Simulation summary

With r2SCAN+rVV10, we obtain for Ba2AuInO4 (space group P4/mmm, no. 123) a ρ_calc of 7.42 g/cm^3, a decomposition energy ΔE_d (compound minus competing phases) of 5 meV atom⁻¹ and an atomization energy per atom of 4.93 eV per atom.
With r2SCAN, we obtain for Ta8Nb8C6F (space group P3m1) (no spin) a ρ_calc of 11.21 g/cm^3, an atomization energy per atom of 7.50 eV per atom and a total density of states (TDOS) at E_F of 0.658 per eV per atom.
With r2SCAN, we obtain for HoPtSn (space group P-62m, no. 189) a ρ_calc of 12.42 g/cm^3, a decomposition energy ΔE_d (compound minus competing phases) of -151 meV atom⁻¹ and a total density of states (TDOS) at E_F of 0.29 per eV per atom.
With r2SCAN, we obtain for Y3AgN (space group Imma, no. 74) a ρ_calc of 5.97 g/cm^3, a decomposition energy ΔE_d (compound minus competing phases) of -4 meV atom⁻¹, an atomization energy per atom of 4.93 eV per atom and a total density of states (TDOS) at E_F of 0.76 per eV per atom.
With r2SCAN+rVV10, we obtain for HfPS (space group Immm, no. 71) a ρ_calc of 7.64 g/cm^3, a decomposition energy ΔE_d (compound minus competing phases) of -35 meV atom⁻¹, an atomization energy per atom of 5.90 eV per atom and a total density of states (TDOS) at E_F of 0.14 per eV per atom.
With r2SCAN, we obtain for ZnIn2GeP4 (space group I-42m, no. 121) a ρ_calc of 4.49 g/cm^3, a decomposition energy ΔE_d (compound minus competing phases) of 30 meV atom⁻¹ and an atomization energy per atom of 3.27 eV per atom.
Calculations on LuGa2 (space group Cmmm) with r2SCAN yield a ρ_calc of 8.98 g/cm^3, a decomposition energy ΔE_d (compound minus competing phases) of 110 meV atom⁻¹, an atomization energy per atom of 3.86 eV per atom and a total density of states (TDOS) at E_F of 0.39 per eV per atom.
With r2SCAN, we obtain for Ta3V3C (space group Fd-3m, no. 227) a ρ_calc of 11.80 g/cm^3, a decomposition energy ΔE_d (compound minus competing phases) of 21 meV atom⁻¹, an atomization energy per atom of 6.81 eV per atom and a total density of states (TDOS) at E_F of 0.84 per eV per atom.